Compound	Symmetry	Method	Result
Ca2 Ga1 Zn1	P4/mmm	r2SCAN	average Bader charge of Ca 1.30 e; average Bader charge of Zn -1.10 e; average Bader charge of Ga -1.50 e
Cs6 O1 Po2	P$\bar{3}$m1	r2SCAN+rVV10	average Bader charge of Cs 0.71 e; average Bader charge of Po -1.41 e; average Bader charge of O -1.46 e
Ge2 Ir1 La1 Pd1	P4/nmm	r2SCAN	average Bader charge of La 1.63 e; average Bader charge of Ir -1.28 e; average Bader charge of Pd -0.59 e; average Bader charge of Ge 0.12 e
Ca1 Co1 Sn3	I4mm	r2SCAN	average Bader charge of Ca 1.40 e; average Bader charge of Co -0.61 e; average Bader charge of Sn -0.26 e
Gd1 H4 N1 O12 P4	C2/c	r2SCAN	average Bader charge of N -1.18 e; average Bader charge of H 0.51 e; average Bader charge of Gd 2.37 e; average Bader charge of P 3.88 e; average Bader charge of O -1.56 e
Li2 Rb2 Se4 U1	C2/m	r2SCAN+rVV10	average Bader charge of Rb 0.80 e; average Bader charge of Li 0.87 e; average Bader charge of U 1.99 e; average Bader charge of Se -1.33 e
C1 Co2 Mn8	Pmmm	r2SCAN	average Bader charge of Mn 0.32 e; average Bader charge of Co -0.54 e; average Bader charge of C -1.51 e
Ge4 Mg1 Rh6	P$\bar{6}$m2	r2SCAN	average Bader charge of Mg 1.64 e; average Bader charge of Rh -0.48 e; average Bader charge of Ge 0.32 e
NaAgCaCl4	Imma	r2SCAN+rVV10	average Bader charge of Na 0.88 e; average Bader charge of Ag 0.61 e; average Bader charge of Ca 1.59 e; average Bader charge of Cl -0.77 e
Hg5 S1 Te4	R3m	r2SCAN+rVV10	average Bader charge of Hg 0.24 e; average Bader charge of Te -0.15 e; average Bader charge of S -0.60 e
N1 Ta3 Zn2	P4$_1$32	r2SCAN	average Bader charge of Ta 0.90 e; average Bader charge of Zn -0.43 e; average Bader charge of N -1.84 e
ZnCoGeO4	P4122	r2SCAN+U	average Bader charge of Zn 1.36 e; average Bader charge of Co 1.38 e; average Bader charge of Ge 2.51 e; average Bader charge of O -1.31 e
Hf2 Pt2 Zr1	P4/mbm	r2SCAN	average Bader charge of Hf 1.64 e; average Bader charge of Zr 1.02 e; average Bader charge of Pt -2.15 e
Np2ClF6	Immm	r2SCAN+U	average Bader charge of Np 2.62 e; average Bader charge of Cl -0.65 e; average Bader charge of F -0.77 e
Cu2 Ga2 Sc2 Y1	R$\bar{3}$m	r2SCAN	average Bader charge of Y 1.72 e; average Bader charge of Sc 1.37 e; average Bader charge of Cu -0.91 e; average Bader charge of Ga -1.32 e
Fr4 S5 Sb2	Cm	r2SCAN+rVV10	average Bader charge of Fr 0.82 e; average Bader charge of Sb 1.06 e; average Bader charge of S -1.08 e